Computed values

wurtsalt ZnZrN2 in P3m1; r2SCAN meta-GGA; nearest neighbours (Zn–N): 1.93 Å; nearest neighbours (Zr–N): 2.13 Å
A-site-ordered perovskite YCu3Mn4O12 in Im-3; r2SCAN meta-GGA; nearest neighbours (Mn–O): 1.91 Å; nearest neighbours (Cu–O): 1.95 Å; nearest neighbours (Y–O): 2.51 Å
SnAl4O7 in No. 31; r2SCAN meta-GGA; nearest neighbours (Al–O): 1.70 Å; nearest neighbours (Sn–O): 2.19 Å
strontium titanate in No. 167; r2SCAN meta-GGA; nearest neighbours (Ti–O): 1.96 Å; nearest neighbours (Sr–O): 2.66 Å
GaIrSrBa in No. 160; r²SCAN+rVV10; nearest neighbours (Ir–Ga): 2.50 Å; nearest neighbours (Sr–Ga): 3.22 Å; nearest neighbours (Ba–Ir): 3.32 Å
IrBa2 in No. 12; r²SCAN+rVV10; nearest neighbours (Ir–Ir): 2.57 Å; nearest neighbours (Ba–Ir): 3.00 Å
Ir3InBa4O12 in No. 12; r2SCAN meta-GGA; nearest neighbours (Ir–O): 1.96 Å; nearest neighbours (In–O): 2.14 Å; nearest neighbours (Ba–O): 2.75 Å
Fe2VGa in Fm-3m; r2SCAN meta-GGA; nearest neighbours (Fe–Ga): 2.51 Å; nearest neighbours (Fe–V): 2.51 Å
MnV3P4O16 in No. 6; r2SCAN meta-GGA; nearest neighbours (P–O): 1.50 Å; nearest neighbours (V–O): 1.91 Å; nearest neighbours (Mn–O): 1.92 Å
hexagonal FeBaO3; r2SCAN meta-GGA; nearest neighbours (Fe–O): 1.86 Å; nearest neighbours (Ba–O): 2.81 Å
Cd3ZnTe4 in I-42m; r²SCAN+rVV10; nearest neighbours (Zn–Te): 2.64 Å; nearest neighbours (Cd–Te): 2.81 Å
SnAsSe3 in No. 186; r²SCAN+rVV10; nearest neighbours (As–Se): 2.64 Å; nearest neighbours (Sn–Se): 2.72 Å